W3MoS7Se (space group Pm), sheet, 2 layers by HSE06@PBE (remark: doubtful) => EA 3.5 eV
gallium monosulfide (space group C2/m), ultrathin sheet, 2 layers thick by LDA => EA 4.0 eV
GaB3N3P (space group P3m1), (11-20) facet, film 5.8 angstroms in thickness by r2SCAN => EA 3.7 eV
lanthanum palladium nickel antimonide (La2PdNiSb2) (space group P-6m2), (11-20) facet, film 4.5 angstroms in thickness by vdW-DF2 => EA 4.0 eV
rhombohedral chromic chloride, ultrathin sheet, 1 monolayer by r²SCAN+rVV10 => EA 4.9 eV
tin platinum sulfide (Sn2PtS6) (space group C2/m), ultrathin sheet, 2 layers thick by rev-vdW-DF2 => EA 5.1 eV
phosphorus(V) bromide (space group Pbcm), (001) facet, film 8.4 angstroms in thickness by HSE06 => EA 4.0 eV
strontium indium oxide (Sr2In2O5) (space group C2/m), (100) facet, film 9.6 angstroms in thickness by HSEsol => EA 2.2 eV
B2PSb (space group R3m), (11-20) facet, film 6.9 angstroms in thickness by r2SCAN => EA 4.7 eV
NbPo2H (space group R3m), ultrathin sheet, 1 monolayer by HSE06+D3 => EA 3.1 eV
germanium(II) telluride, Se at the Te position in a sheet, with 25% selenium by HSE06 (remark: doubtful) => EA 3.4 eV
Ba2HfS2Se2 (space group I4/mmm), (100) facet, film 7.4 angstroms in thickness by r2SCAN => EA 3.2 eV
Mg2Cd3SSe4 (space group R3m), (11-20) facet, film 6.3 angstroms in thickness by LDA => EA 3.8 eV
magnesium zinc nitride (MgZn2N2) (space group P-3m1), (10-11) facet, film 10.2 angstroms in thickness by PBEsol => EA 3.6 eV
BaCuAs (space group P213), (001) surface, 16.5 Å film by AM05 => EA 1.6 eV
InGa2Sb3 (space group Cmc21), (010) surface, 11.4 Å film by TASK => EA 3.7 eV
BaMgF4 (space group Cmc21), (010) surface, 7.3 Å film by HSE06 => EA 1.0 eV
TlCNS (space group Pbcm), (010) facet, film 16.7 angstroms in thickness by TM => EA 3.5 eV
In2SeS, sheet by rSCAN => EA 4.4 eV
strontium tellurate (space group P2/c), (010) facet, film 6.0 angstroms in thickness by PBEsol => EA 3.7 eV
Ba2MnB2O6 (space group C2/m), (010) surface, 8.0 Å film by PBEsol (remark: not the ground state) => EA 2.3 eV
cesium zinc arsenide (CsZnAs) (space group C2/m), (010) facet, film 8.3 angstroms in thickness by HSE12s => EA 1.4 eV
Sb2Te3 (space group P-3m1), sheet, 3 layers by optB88-vdW => EA 4.6 eV
Rh2O3 (space group Pbcn), (100) surface, 3.6 Å film by r2SCAN => EA 4.2 eV
4H-gallium monoselenide, ultrathin sheet, 3 layers thick by rev-vdW-DF2 => EA 4.4 eV; vs measured: GaSe (phase not stated): electron affinity = 3.35 eV
SnGeSeTe (space group R3m), (11-20) facet, film 8.4 angstroms in thickness by r2SCAN => EA 4.0 eV
GaAlB2P4 (space group Cm), (010) surface, 7.0 Å film by r2SCAN => EA 4.7 eV
cesium barium cadmium telluride (Cs2BaCd2Te4) (space group C2/m), (010) facet, film 9.4 angstroms in thickness by HSE12 => EA 2.4 eV
Pb3Sn2Se2Te3 (space group C2/m), (100) facet, film 6.4 angstroms in thickness by HSE06 => EA 4.2 eV
BaSe2S (space group P-421m), (100) facet, film 10.6 angstroms in thickness by HSE03 => EA 3.7 eV
Rb-Li-Ac-Bi compound RbLi2AcBi2 (space group P-3m1), (11-20) facet, film 4.9 angstroms in thickness by BEEF-vdW => EA 2.8 eV
Ga2SiSe (space group I-42d), (110) facet, film 8.0 angstroms in thickness by HSE06 => EA 3.9 eV